Ga6AlInSe4S4 (Cm); rev-vdW-DF2; directionally averaged hole effective mass (harmonic mean) 0.319 mₑ; ΔE$_{mix}$ vs. P3m1 Ga$_{3}$AlSe$_{2}$S$_{2}$ and P3m1 Ga$_{3}$InSe$_{2}$S$_{2}$ -6.419 meV atom⁻¹